Simulation summary

| crystal | symmetry | system | method | remark | no-phonon line energy for electron trapping by the defect in charge state 0 [eV] | relaxation energy for electron capture in charge state 0 [eV] | mean energy of the phonons coupled to electron capture by a center of charge 0 [meV] | lower-bound Huang-Rhys factor for capture of an electron by the defect with charge 0 | classical CC-diagram barrier to nonradiative electron trapping by a defect of charge 0 [eV] | luminescence peak if a centre of charge 0 captures an electron radiatively [eV] |
|---|---|---|---|---|---|---|---|---|---|---|
| In3AlAs4 | P-43m | Sn on As's site, an ordered alloy | HSE | not checked against measurements | 0.53 | 0.21 | 21 | 10.1 | 0.12 | 0.32 |